RPBE//r2SCAN+rVV10 run on α-quartz SiO2(0001) with 9.7 geminal silanols per nm², after adsorbing 0.7 HCl per nm², 1.44 nm² cell finished: shift of the vacuum level from the unmodified surface (against the potential deep in the slab) = 0.14 eV
RPBE//r2SCAN+rVV10 run on amorphous HfO2 with an initial OH coverage of 6.7 nm⁻², after substitution of 6.7 OH/nm² by F, cell area 1.20 nm² (remark: a rebuilt layer, which a real surface needn't reach; one patch of a glass that a learned potential made) finished: shift of the vacuum level from the unmodified surface (against the potential deep in the slab) = 1.91 eV
HSE06//r2SCAN+rVV10 run on Si(110) with one H on every top Si atom after H→F exchange of 7.2 per nm², cell area 1.25 nm² (remark: r2SCAN+rVV10 missed its lab check on level shifts) finished: shift of the vacuum level from the unmodified surface (against the potential deep in the slab) = 1.37 eV
HSE06//r2SCAN+rVV10 run on α-Al2O3(0001) (initially bare) at a coverage of 0.7 HF/nm², cell area 1.37 nm² finished: shift of the vacuum level from the unmodified surface (against the potential deep in the slab) = 0.61 eV
RPBE//r2SCAN+rVV10 run on (111)-oriented bixbyite In2O3 hydroxylated to 3.4 bridging OH per nm² and then covered with 0.6 adsorbed HF per nm², cell area 1.78 nm² finished: shift of the vacuum level from the unmodified surface (against the potential deep in the slab) = 0.37 eV
HSE06//r2SCAN+rVV10 run on monolayer MoS2 with 11.5 Cl per nm² adsorbed, cell area 1.40 nm² (remark: a rebuilt layer, which a real surface needn't reach) finished: shift of the vacuum level from the unmodified surface (against the potential deep in the slab) = 1.51 eV
RPBE//r2SCAN+rVV10 run on Si0.5Ge0.5(100)-2×1 with one H per dimer atom, post-replacement of 6.5 H/nm² with I, cell area 1.23 nm² (remark: one random arrangement of the alloy; r2SCAN+rVV10 missed its lab check on level shifts) finished: shift of the vacuum level from the unmodified surface (against the potential deep in the slab) = 0.61 eV
RPBE//r2SCAN+rVV10 run on β-Si3N4(0001) with 6.0 OH and 6.0 NH per nm², after Cl-for-OH exchange at 0.7 per nm², cell area 1.50 nm² (remark: the starting surface has a lower form) finished: shift of the vacuum level from the unmodified surface (against the potential deep in the slab) = -0.04 eV
r2SCAN+rVV10 run on AlN(10-10), with one F on each top Al and one H on each top N, after replacing 6.5 N per nm² by 3 F each, 0.93 nm² cell (remark: a rebuilt layer, which a real surface needn't reach) finished: shift of the vacuum level from the unmodified surface (against the potential deep in the slab) = -0.60 eV
RPBE//r2SCAN+rVV10 run on hydroxylated wurtzite ZnO(0001) with 5.6 bridging OH per nm², in which 0.9 OH per nm² have been swapped for Br, cell area 1.08 nm² (remark: a rebuilt layer, which a real surface needn't reach; the polar slab has an unscreened field) finished: shift of the vacuum level from the unmodified surface (against the potential deep in the slab) = 0.77 eV
rev-vdW-DF2//r2SCAN+rVV10 run on a rearranged form of bare β-Ga2O3(010), after replacing 2.9 O per nm² by 2 F each, 1.37 nm² cell (remark: a rebuilt layer, which a real surface needn't reach) finished: shift of the vacuum level from the unmodified surface (against the potential deep in the slab) = -0.83 eV
rev-vdW-DF2//r2SCAN+rVV10 run on initially bare (110) surface of rutile TiO2 after exchanging 5.2 oxygen atoms per square nanometer for 2 bromine atoms apiece, cell area 1.15 nm² (remark: a rebuilt layer, which a real surface needn't reach; sensitive to the slab's thickness) finished: shift of the vacuum level from the unmodified surface (against the potential deep in the slab) = 0.72 eV